First-principles data

Crystal & Space group & Method & Result \\
\hline
monoclinic TiScLi$_2$S$_4$ & P2/m & r2SCAN meta-GGA & field gradient Vzz (Sc) 0.28 ×10²¹ V/m²; field gradient's asymmetry (Sc) 0.97; quadrupole coupling size (Sc) 1.49 MHz; highest NQR line (Sc) 0.286 MHz; field gradient Vzz (Ti) -5.26 ×10²¹ V/m²; field gradient's asymmetry (Ti) 0.27 \\
rhombohedral Os$_2$Fr$_3$O$_8$ & R-3m & r2SCAN meta-GGA & field gradient Vzz (Os) 10.5 ×10²¹ V/m²; field gradient's asymmetry (Os) 0.07; quadrupole coupling size (Os) 218 MHz; highest NQR line (Os) 109 MHz \\
orthorhombic Al$_2$GaCuIr$_2$Ti$_3$ & Amm2 & r2SCAN meta-GGA & field gradient Vzz (Ir) 19.9 ×10²¹ V/m²; field gradient's asymmetry (Ir) 0.36; quadrupole coupling size (Ir) 392 MHz; highest NQR line (Ir) 200 MHz \\
tetragonal Ga$_3$AuPt$_4$Ca$_2$ & P-4m2 & r2SCAN meta-GGA & field gradient Vzz (Au) -3.09 ×10²¹ V/m²; field gradient's asymmetry (Au) 0.00 \\